DFT results

NiCo2Se4 (010) surface (C2/m), 5.3 Å thick film by r2SCAN => work function 5.2 eV
Co5Ni2, (001) film, about 11 Å thick ({210} on the underlying cubic axes), with Fe for the outermost Co by HSE06 (remark: doubtful: the run may have ended in a false, metastable or unconverged electronic or spin state) => work function 3.8 eV
CaIrO3 (0001) surface (R-3), 19.4 Å thick film by HSE06 => work function 5.2 eV
Hf4InC2Sb (11-20) surface (P-6m2), 8.3 Å thick film by HSE06 => work function 3.7 eV
FeCuO (P4/nmm), sheet, 1 layer by r2SCAN+rVV10 (remark: not the ground state) => work function 4.3 eV
Sc2SnN (11-20) surface (R-3m), 6.5 Å thick film by r2SCAN => work function 3.3 eV
GeSb2Se2Te2 (10-11) surface (R-3m), 7.1 Å thick film by r2SCAN => work function 4.6 eV
Y6BS5 (C2/m), (010) surface, 11.6 Å film by HISS => work function 2.2 eV
Rh4Pt5Zn (110) surface (P4/mmm), 7.7 Å thick film by r2SCAN => work function 5.3 eV
antifluorite K2IrBr6 (111) surface, 17.6 Å thick film by HISS+SOC => work function 6.4 eV
Pt5Ni, (010) film, about 12 Å thick, with Ir for the outermost Pt by vdW-DF2 => work function 6.0 eV
Hf2CN (001) surface (I41/amd), 9.1 Å thick film by r2SCAN+D3(BJ)-ATM (remark: doubtful) => work function 2.8 eV
Zr4AgZn (101) surface (P4/mmm), 9.4 Å thick film by HSE06 => work function 3.2 eV
ScPo (11-20) surface (P63/mmc), 4.0 Å thick film by HSE06 (remark: doubtful: this k-mesh is coarse for a metal) => work function 3.7 eV
CaZn2GaSi, (100) thin film, ~8 Å thick, indexed on the ordered crystal's axes, outermost Ca replaced by Sr by HSE06 => work function 3.7 eV
Y2Pt6P (0001) surface (R-3m), 22.7 Å thick film by r2SCAN+SOC => work function 4.7 eV
LaIrNi2 (11-20) surface (R3m), 8.4 Å thick film by HISS+SOC => work function 3.4 eV
CaAuBi2 (100) surface (I4/mmm), 9.4 Å thick film by PBEsol => work function 3.8 eV
BaPt4Al4, (101) film, about 8 Å thick (on the ordered crystal's own axes), with Ga for the outermost Al by BEEF-vdW => work function 4.4 eV
ScIrO4 (P21/c), (001) surface, 10.6 Å film by r2SCAN => work function 5.7 eV
CrIr5 (10-10) surface (P-62m), 4.1 Å thick film by HSE06 (remark: doubtful) => work function 5.0 eV
La3Ru2Cu4 (010) surface (C2/m), 6.3 Å thick film by r2SCAN => work function 3.4 eV
Pd4Cu5 (110) surface (I4/mmm), 5.7 Å thick film by r2SCAN+rVV10 => work function 4.8 eV
HfZrTi2As2 (100) surface (I4mm), 5.6 Å thick film by r2SCAN => work function 3.8 eV
Hf2MoPtSi2 (010) surface (Pmn21), 13.4 Å thick film by r2SCAN+rVV10 => work function 4.8 eV
MnFeGe (010) surface (Pmmn), 7.5 Å thick film by HSE06 => work function 4.5 eV
CaPd4Ge2 (P42/mnm), (001) surface, 9.6 Å film by HSE06 => work function 4.0 eV
PtCu2Al (C2/m), (010) surface, 6.9 Å film by PBEsol => work function 4.5 eV
SrNiAl2 (11-20) surface (R3m), 4.2 Å thick film by vdW-DF3-opt1 => work function 3.7 eV
Fe2O3 (10-11) surface (R-3c), 7.8 Å thick film by BEEF-vdW => work function 5.5 eV [observed: Fe2O3 (γ, spinel type, Fd-3m): work function = 3.9 eV]
Ba3In2Ge2 (010) surface (Immm), 10.1 Å thick film by PBEsol => work function 2.7 eV
La3PtCu (010) surface (C2/m), 6.1 Å thick film by r2SCAN => work function 2.8 eV